Computed values

compound  case  method  remark  result
cubic diamond (C)  Mn on C's site, charge +1, spin 1, about C3v symmetry, nucleus: C with 4 C at 1.54 Å, 3.56 Å from the atom with the most spin, mean of 6 alike  HSE06  -  isotropic ¹³C hyperfine coupling constant 0.28 MHz; b(¹³C) (where A∥ = a + 2b) 0.51 MHz; atomic spin population (Voronoi partitioning) 0.000 electrons
3C-carborundum  P-vacancy pair (PSi–VC), 3C polytype, charge +2, spin 1/2, about C3v symmetry, nucleus: C with 1 P at 1.82 Å and 3 Si at 1.91 Å, 1.82 Å from the atom with the most spin, mean of 3 alike  r²SCAN on HSE06 geometries  in a test radical the isotropic part was over 25% off the all-electron value  isotropic ¹³C hyperfine coupling constant 20.1 MHz; b(¹³C) (where A∥ = a + 2b) 5.71 MHz